Simulation summary

HSE06 on r2SCAN+rVV10 geometries run on tetragonal-phase HfO2 (P42/nmc) with substitutional nitrogen on 3.12% of the anion sublattice and 1.56% of oxygen sites left empty as compensating vacancies, constrained to polar-phase (111) (ε_biaxial = 0%), own most stable orientation, Hf32O61N2 per cell (remark: not checked against measurements; the tetragonal cell is distorted, and is tetragonal only on average) finished: calculated band gap (counting any defect levels) = 5.45 eV
HISS run on interstitial H in amorphous In-Ga-O with an In/Ga atomic ratio of 3/1, N = 180 atoms, sample 8 (remark: a learned potential made the glass; the activation energy is too high, to judge by measurements) finished: long-range migration barrier from the lowest-energy site, charge state +1 = 1.57 eV
ωB97M-V without VV10//ωB97X-D3(BJ) run on gaseous LaF2, name: lanthanum difluoride finished: molecular dipole moment = 3.49 D
r2SCAN+rVV10 run on SiH2/Mo(110), clean surface, not dissociated, surface concentration 0.89E14 cm-2 (remark: at best metastable, as a reacted form is lower in r2SCAN+rVV10) finished: minimum Si-Mo distance between adsorbate Si and surface Mo = 2.47 Å, minimum H-Mo distance between adsorbate H and surface Mo = 1.83 Å, largest Si-H bond length change upon adsorption = 0.185 Å
r2SCAN+rVV10 run on β-Si3N4(0001) surface with 6.0 NH2 and 6.0 NH groups per nm², surface N atom (bonded to 2 H and Si, and to Cl of the adsorbate; level with the adsorbate-free surface's top heavy atom) beside intact adsorbed ClF3, surface coverage 0.67 nm⁻² (remark: at best metastable, as a reacted form is lower) finished: interatomic distance between bonded N and H atoms = 1.02 Å, interatomic distance between bonded N and Si atoms = 1.81 Å, N–Cl(ads) bond length = 2.04 Å
PBEsol on r2SCAN+rVV10 geometries run on anatase TiO2 with 2 Ga for Ti and 1 Mo for Ti in 8 formula units, lowest arrangement found, stress-free, space group Cm, the ideal anatase cell's axes a ≤ b (remark: not checked against measurements) finished: average a-axis dynamical effective charge of molybdenum = 6.72 e, average Z*_bb(Mo) = 6.91 e, mean Born effective charge Z*_cc of Mo = 7.01 e, average a-axis dynamical effective charge of oxygen = -2.91 e, average Z*_bb(O) = -2.88 e, mean Born effective charge Z*_cc of O = -2.59 e
rev-vdW-DF2 run on Si(100)-(2×1), with one H on each dimer atom, band of the umbrella of CH3 bonded to C (3 modes per cell) at the reacting site after the step Si-H* + Hf(NEtMe)4 → Si-Hf(NEtMe)3* + HNEtMe, 1.2 nm² cell (remark: not checked against measurements; the product may have lower forms) finished: per-cell infrared absorption intensity for light polarized normal to the surface = 7.5 km/mol
r2SCAN+rVV10 run on pseudomorphic Rh overlayer on Mo(100), 2 ML (remark: the slab's magnetism may be an artefact; a stack has a lower form in a 2×2 cell) finished: E_vac − E_F = 4.63 eV, d_min between first-ML atoms and substrate Mo = 2.54 Å, Bader charge q per atom, first atomic layer = -0.46 e, abs(μ_spin) per atom (Hirshfeld, top layer) = 0.33 Bohr magnetons, d-band center of the topmost atomic layer (E_F = 0) = -1.44 eV
ωB97M-V/SMD//B3LYP-D4 run on the aqueous cleavage of the Al-O bond of Al(OH)2(H2O)-OAl(OH)2(H2O) (a cluster model of Al2O3) by H2PO4⁻, 3 further explicit waters, etchant at 1 mol/L, a path on which the metal first binds the new group (remark: this method missed its lab check; includes the metal's uptake of water; the metal may hold too few waters; forms with a further bridge, which can be much lower, were left out) finished: electronic energy change on forming the reactant complex from the isolated reactants = -85.1 kJ mol⁻¹, electronic energy of the Al–O bond-forming first transition state with respect to the separated reactants = -73.8 kJ mol⁻¹, E_el(intermediate) − E_el(separated reactants) with the bond intact and a new non-H2O ligand on the metal = -125.7 kJ mol⁻¹, ΔE(TS2, Al–O cleavage) relative to separated reactants = -89.2 kJ mol⁻¹, ΔE_el(separated reactants → product complex) = -106.3 kJ mol⁻¹
optB88-vdW//rev-vdW-DF2 run on adsorbed CH3I on Ni(111) (remark: the same calculation in rev-vdW-DF2 missed its lab check on binding energies) finished: harmonic Gibbs free energy of adsorption at 10 Pa and 200 °C = 0.14 eV, harmonic Gibbs free energy of adsorption at 10 Pa and 300 °C = 0.36 eV, harmonic Gibbs free energy of adsorption at 10 Pa and 400 °C = 0.57 eV
HSE06 on r2SCAN geometries run on amorphous InGaZnO4 (cooled at 3 K/ps), In atom (bonded to 6 O at 2.14 to 2.35 Å), defect-free, quenched sample 4 (remark: such values missed their lab check, which had only other elements; a learned potential made the glass) finished: ¹¹⁵In quadrupolar coupling constant C_Q = 162 MHz
PBEsol ΔSCF on r2SCAN geometries run on TiN(001)/a-Al2O3/TiN(001) MIM structure with 5.2 added oxygen atoms per nm², O atom (bonded to 2 Al at 1.78 to 1.80 Å and 1 Ti at 2.03 Å; 3.0 Å from the defect's centre; 2.1 Å into the amorphous Al2O3 from the electrode's outer plane) at an N vacancy (in the electrode's outer plane) in a stack (remark: atoms' shifts narrowly missed their lab check; one small model of the interface; the stack has a lower, rebuilt form; includes a wider rearrangement of the stack; atoms move off their sites; the shift's zero is unsure by a few tenths of an eV) finished: O 1s binding energy shift with respect to the average in defect-free amorphous Al2O3 at 3–5.5 Å from the metal = 0.33 eV, O 1s binding energy shift due to initial-state effects, taking as reference the mean line 3 to 5.5 Å from the metal in the defect-free amorphous Al2O3 layer = 0.85 eV, total minus initial-state O 1s binding-energy shift, both referenced to the average 3–5.5 Å from the metal in amorphous Al2O3 without the defect = -0.52 eV
r2SCAN+rVV10 run on bare (111) face of copper, reaction HfCl4 → HfCl3* + Cl* at a full inhibitor layer of pyrrole (bound by pyrrole → C4H4N* + ½ H2; 4.0 per nm²), cell footprint 1.48 nm² (remark: not checked against measurements; the inhibitors move aside, over an unknown barrier) finished: final-state energy with products adsorbed, relative to reactants at infinite separation = -1.15 eV
LAK + Boltzmann transport with a constant mean free path run on YVB4 (Pbam), relaxed using the r2SCAN functional, c the shortest axis and b the longest (remark: not checked against measurements) finished: [ρ(B) − ρ(0)]/ρ(0) (orbital, B ⊥ J, mean of three axes, Bλ = 100 T nm) = 3.4 %, [ρ(B) − ρ(0)]/ρ(0) (orbital, B ⊥ J, mean of three axes, Bλ = 1000 T nm) = 110 %, longitudinal orbital MR ratio [ρ(B) − ρ(0)]/ρ(0) at Bℓ = 100 T nm, three-axis mean = 1.7 %, longitudinal orbital MR ratio [ρ(B) − ρ(0)]/ρ(0) at Bℓ = 1000 T nm, three-axis mean = 26 %
r2SCAN+rVV10 run on pseudomorphic Ru on Ag(110) finished: ε_xx = ε_yy relative to fcc (110) at equal atomic volume (positive = tension) = 8.2 %
r2SCAN+rVV10//rev-vdW-DF2 run on reaction Al(N(CH3)2)2(Cp)* → Al(N(CH3)2)(Cp)* + N(CH3)2* on Al-terminated Al3Ti(110) (remark: the same calculation in rev-vdW-DF2 missed its lab check) finished: activation energy (E_a) relative to the adsorbed reactant state = 0.47 eV, apparent activation barrier, referenced to the gas-phase reactant = -2.37 eV
HSE06 on r2SCAN geometries run on amorphous Ga2O3, O atom (bonded to 3 Ga; 3.24 Å from the defect) at an O vacancy (charge 0; the missing O was bonded to 3 Ga; nearest metals Ga at 1.5 Å, Ga at 1.7 Å, Ga at 2.2 Å, Ga at 3.3 Å and Ga at 3.5 Å) (remark: such values missed their lab check; a learned potential made the glass) finished: NQCC C_Q for ¹⁷O = 6.70 MHz
LAK run on N_O in a stack of (001)-oriented m-HfO2 between (001)-oriented Ti3AlC electrodes, N = 7.5×10¹³ cm⁻², m-HfO2 site coordinated to 3 Hf, 4.6 Å from the electrode's outermost plane at interface 1 (remark: one site in one model; far spins add noise; not checked against measurements) finished: defect formation energy for electrons exchanged with the electrode Fermi level, with respect to N2 and O2 molecules = 2.68 eV
one-shot HSE06 on r2SCAN+rVV10 orbitals and geometries run on freestanding (100)-oriented Hf0.5Zr0.5O2 thin film 6 cation layers thick, cut from the ferroelectric orthorhombic Pca2_1 phase, P_s along c, interleaved Hf and Zr atomic layers, double-sided HCl adsorption, 1 per side per 26 Å² cell (remark: this method missed its lab check; sensitive to the arrangement of H; the k-mesh can miss a band edge) finished: E_vac − E_VBM(bulk) at the positive polar surface = 9.09 eV, ionisation energy from the bulk band edge (polarisation's negative face) = 9.31 eV
transition-state theory on rev-vdW-DF2//r2SCAN+rVV10 run on amorphous SiO2 surface bearing 4.1 OH groups per nm², reaction O-H* + RuO4 → O-RuO3(OH)* at a full inhibitor layer of 1,2,4-triazole (bound by triazole + OH* → C2H2N3* + H2O; 3.4 per nm²), less one molecule per cell,, at a gas pressure of 10 Pa, in a 1.45 nm² simulation cell (remark: not checked against measurements; one patch of a glass that a learned potential made; the product can fall back, so it assumes a further step that takes 1 s; the slab has a lower form; with estimated vibrations) finished: log10 of the site-normalized net reaction rate in s⁻¹ at 150 °C, with competing channels neglected = -23.2, log10 of the site-normalized net reaction rate in s⁻¹ at 250 °C, with competing channels neglected = -21.1, log10 of the site-normalized net reaction rate in s⁻¹ at 350 °C, with competing channels neglected = -19.6
scalar-relativistic CCSD(T) run on single gas-phase pair of neutral Tc and Ir atoms, lowest state found, E(AB) − E(A) − E(B) (remark: not checked against measurements; lacks spin-orbit coupling, which matters here; less sure, as one determinant describes the pair poorly) finished: interaction energy ΔE_int at 1.8 Å = -0.175 eV
rev-vdW-DF2//r2SCAN+rVV10 run on bare (0001) face of ruthenium, reaction [C6H17N2Si]* + HfI4 → I* + [C6H17N2Si]HfI3* at a full inhibitor layer of bis(dimethylamino)dimethylsilane (bound by SiMe2(NMe2)2 → SiC6H17N2* + ½ H2; 1.9 per nm²), cell footprint 1.57 nm² (remark: not checked against measurements; a higher saddle may lie on the way; an unconfirmed saddle) finished: E_TS − E(separated reactants) = 0.15 eV, E_a from the adsorbed state = 0.59 eV
HISS run on monoclinic HfO2, Au_i defect, M_tot = 0 μ_B at q = +3, M_tot = 1 μ_B at q = +2 (remark: one charge is never the lowest (negative U)) finished: total mass-weighted distortion ΔQ (+3/+2) = 2.15 amu^½ Å, maximum atomic displacement between charge states +3 and +2 = 0.14 Å
HSE06 run on substitutional Fe on the W site in freestanding 2H-WS2 monolayer (remark: such values missed their lab check) finished: (0/-1) acceptor level above the valence band = 1.45 eV, (0/-1) acceptor level below the conduction band = 0.91 eV, ε(0/-1) − E_vac = -4.66 eV, (-1/-2) double acceptor level above the valence band = 2.47 eV, (-1/-2) double acceptor level below the conduction band = -0.11 eV, ε(-1/-2) − E_vac = -3.64 eV